Simulation summary

La3PdPtGe4 [Cm, #8] by PET-MAD-S 1.6 (machine-learned potential) -> polycrystalline shear modulus in the Voigt-Reuss-Hill approximation 36.57 GPa, Hill Young's modulus EH 94.55 GPa, maximum zone-centre vibrational frequency of the computational cell 219.8 cm^-1, E_mix (ref. La3Pt2Ge4 and La3Pd2Ge4, both C2/m) 0.538 meV atom⁻¹, Hill-averaged Poisson ratio 0.293, vL (polycrystal) 3.929 km s⁻¹
Ti3MoNi2 [P4/mmm, #123] by EAM (force field) (remark: doubtful: it relaxed to a cell whose proportions differ from the given one's by over 8%) -> polycrystalline shear modulus in the Voigt-Reuss-Hill approximation 55.74 GPa, Hill Young's modulus EH 147.1 GPa, C11 181.0 GPa, C12 115.7 GPa, C13 117.5 GPa, C33 160.9 GPa
CaMgP2Te6 [R3] by MACE-MPA-0+D3(BJ) (machine-learned potential) -> polycrystalline shear modulus in the Voigt-Reuss-Hill approximation 13.26 GPa, Hill Young's modulus EH 33.66 GPa, C11 53.89 GPa, C12 18.94 GPa, C13 13.88 GPa, C33 29.08 GPa
Al3In3PAs5 [P1] by PET-OMAD-S+D3(BJ) (machine-learned potential) -> polycrystalline shear modulus in the Voigt-Reuss-Hill approximation 30.17 GPa, Hill Young's modulus EH 78.65 GPa, maximum zone-centre vibrational frequency of the computational cell 412.8 cm^-1, E_mix (ref. In6PAs5 and Al6PAs5, both R3) 6.270 meV atom⁻¹, Hill-averaged Poisson ratio 0.303, empirically estimated Vickers hardness 4.555 GPa